Calculated properties

Formula; Space group; System; Method; Calculated smallest direct gap [eV]
rhombohedral BeHgZn2S4; R3m; -0.75% uniaxial strain along [1-100]; hybrid DFT (HSE06); 2.006
rhombohedral GaAl6N3P4; R3m; -; HISS; 0.653
GaAlN2; R-3m; at 8 GPa; DFT (r2SCAN); 3.808
K3Ta2SbO9; P-3m1; -; r2SCAN+D3(BJ)-ATM; 3.763